DFT results

half-Heusler LiInGe(110) surface [F4̄3m, cubic]
functional: PET-MAD, on structures that it relaxed and DFT didn't
remark: on (110), nearest to Ge and Li
energy barrier for H₂O(ads) dissociation from a machine learning force field (MLFF), with structures optimised by the same model: 0.63 eV
MLIP transition-state energy for H₂O dissociation on MLIP-relaxed structures: -0.18 eV
dissociative adsorption energy of H₂O with fragments on neighboring sites, relaxed and evaluated with a machine-learned potential: -1.28 eV